amorphous Ga-Zn oxide (Ga:Zn = 1:5), Zn atom (neighbours O at 1.94, 1.94, 2.06, 2.14 and 2.35 Å; nearest metal Zn at 2.95 Å; 2.51 Å from the defect) at interstitial H (charge +1; as a hydroxyl; nearest metals Zn at 2.4 Å, Zn at 2.4 Å, Zn at 2.5 Å, Zn at 2.6 Å and Zn at 2.8 Å)
functional: r²SCAN ΔSCF
remark: not checked against measurements; a learned potential made the glass; includes a lasting rearrangement of the glass; without the cell's charged background, about 0.2 eV higher per unit of positive charge
Zn 2p core-level binding energy shift relative to the Zn average in the defect-free film: -0.48 eV